the Y3CBi (110) surface [Cmmm] was studied in BEEF-vdW, on RPBE's structures, where its ΔE_ads of O* (DFT, BEEF-vdW) equals -3.39 eV.